compound; space group; case; functional; remark; result; experimental value
triclinic CuAgB2Se4; #2; -; r2SCAN; -; "density ρ 5.309 g/cm3; mean nearest-neighbor separation 2.088 Å; a-axis lattice constant 4.072 Å; unit-cell parameter b 6.211 Å; unit-cell edge length c 6.742 Å; avg. distance from Cu to its 4 NNs 2.407 Å"; -
orthorhombic PbGe2Si5; #25; -; MACE-MPA-0 (machine-learned potential); -; heat of formation 0.16 eV/atom; -
orthorhombic Ir5Pt; #65; -; PBEsol; -; bulk elastic modulus 368 GPa; -
orthorhombic Nb3MoRu2; #65; biaxially strained by +1.5% in the (001) plane; PET-MAD-S 1.6 (machine-learned potential); without LO-TO splitting; highest optical phonon frequency at Γ 220 cm^-1; -
Al2O3; Pnma; -; r2SCAN; doubtful: the cells may differ in a second way, such as a distortion that only some of them made, so their differences needn't come from the stated change; direction-averaged optical dielectric constant 2.786; Al2O3 (amorphous): electronic permittivity 3.2
monoclinic CaGe3S4; #6; -; rVV10; without LO-TO splitting; highest optical phonon frequency at Γ 267 cm^-1; -
rhombohedral SrLaNS; #160; -; PBEsol; -; bulk elastic modulus 83 GPa; -
hexagonal titanium(IV) telluride; #194; -; rVV10; -; density of states within about 0.2 eV of the Fermi energy 0.838 states/eV per atom; -
triclinic Mg4Pt3AuAlGa; #1; -; PET-OMat-S (machine-learned potential); -; volume 18.1 Å³/atom; -
rhombohedral PtSn3S7Se; #160; -; PET-OMat-S (machine-learned potential); -; volume 24.2 Å³/atom; -
AgBSe2; Cc; at 4 GPa; PET-OMAD-S (machine-learned potential); -; volume 18.6 Å³/atom; -
ScPS2; C2/c; -; PBEsol; without LO-TO splitting; highest optical phonon frequency at Γ 404 cm^-1; -